Calculations on substitutional As on the Sn site in trigonal ordered Sn0.125Ge0.625Si0.25 (P3m1) (1 in 4) with r²SCAN yield a substitution energy of 0.14 eV.

With PBE, we obtain for substitutional Cu on the Ni site (16-fold site) in cubic ZrNi5 intermetallic (F-43m) (1 in 20) (remark: doubtful: it includes the strain energy of another functional's geometry) a substitution energy of -0.24 eV.

Calculations on substitutional Te on the As site in a sheet of WAsBr (under +2% of biaxial strain in its plane, 1 in 12) with LAK (remark: doubtful: it includes the strain energy of another functional's geometry) yield a substitution energy of 0.22 eV.

With r²SCAN, we obtain for substitutional Se on the P site in cubic lanthanum iron phosphide LaFe4P12 (Im-3) (1 in 24) (remark: doubtful: it includes the strain energy of another functional's geometry) a substitution energy of 0.02 eV.

Calculations on F substituting for O (site 3 of 8) in SnSiO4 (P21) (1 in 16) with SevenNet-0 (machine-learned potential) yield a substitution energy of 0.31 eV.

With PBE, we obtain for Zr substituting for Ti in TiTaNbC3 (P3m1) (1 in 4) a substitution energy of 0.20 eV.

Calculations on substitutional Sn on the In site in chalcopyrite copper indium diselenide (1 in 8) with r2SCAN+rVV10 yield a substitution energy of 1.28 eV.

With PBEsol, we obtain for Fe substituting for Ga (next to 2 P and 2 Sb) in Ga2AlP2Sb (Imm2) (under -2.25% of biaxial strain in the (001) plane ({001} on the underlying tetragonal axes), 1 in 10) a substitution energy of 1.26 eV.

With PBE, we obtain for Ge substituting for Al in Sc2InAlO6 (R3) (1 in 4) (remark: doubtful: it includes the strain energy of another functional's geometry) a substitution energy of 5.34 eV.

With PBEsol, we obtain for substitutional Cl on the Se site in monoclinic Te5Se (C2) (1 in 6) (remark: doubtful) a substitution energy of -0.24 eV.

Calculations on Ag substituting for V in MnV (Pm-3m) (1 in 16) with PET-MAD-S 1.6 (machine-learned potential) yield a substitution energy of 2.75 eV.

With LDA, we obtain for Re substituting for W (site 3 of 3) in W3MoSSe7 (P3m1) (1 in 9) (remark: doubtful: it includes the strain energy of another functional's geometry) a substitution energy of 1.41 eV.

Calculations on substitutional As on the Sb site (next to 2 Ga and 2 In) in triclinic ordered In0.5Ga0.5Sb (P1) (1 in 18) with PBE (remark: doubtful: it includes the strain energy of another functional's geometry) yield a substitution energy of -0.18 eV.

Calculations on V substituting for Sn (site 4 of 4) in Sn2S3Se (P3m1) (1 in 12) with SevenNet-0+D3(BJ) (machine-learned potential) yield a substitution energy of -1.04 eV.

With PBEsol, we obtain for substitutional C on the As site in tetragonal magnesium copper arsenide MgCuAs (P4/nmm) (1 in 8) a substitution energy of 3.16 eV.

Calculations on In substituting for Sn in SnS2 (I41/amd) (1 in 8) with PBE yield a substitution energy of 0.76 eV.

Calculations on substitutional Ga on the Si site (site 3 of 6) in monoclinic tantalum molybdenum platinum silicide TaMoPt4Si6 (Pm) (1 in 12) with PET-OMAD-S (machine-learned potential) yield a substitution energy of 0.30 eV.

With vdW-DF, we obtain for substitutional In on the Mg site in cubic ordered Mg0.75Zn0.25O (Pm-3m) (1 in 12) (remark: doubtful: it includes the strain energy of another functional's geometry) a substitution energy of 5.29 eV.

With MACE-MPA-0 (machine-learned potential), we obtain for substitutional Mn on the vanadium site in hexagonal vanadium nitride (VN) (P6_3/mmc) (1 in 18) a substitution energy of 1.14 eV.

With PET-OMat-S (machine-learned potential), we obtain for Si substituting for As in InAlAsBi (R3m) (1 in 7) a substitution energy of 1.19 eV.

Calculations on substitutional Cu on the Ir site in hexagonal manganese iridium cobalt germanide Mn2IrCoGe2 (P-6m2) (1 in 6) with PBEsol yield a substitution energy of 0.33 eV.

Calculations on substitutional Zn on the In site (next to 1 Au, 10 Co and 3 In) in monoclinic Co7AuIn4 intermetallic (P2/m) (1 in 8) with PBEsol yield a substitution energy of -0.27 eV.

Calculations on Ge substituting for Ga in Ti2Ga (P63/mmc) (1 in 12) with LDA yield a substitution energy of -0.65 eV.

With PET-OMat-S (machine-learned potential), we obtain for substitutional In on the Ga site in rhombohedral gallium aluminum oxide GaAlO3 (R3c) (1 in 8) a substitution energy of 1.23 eV.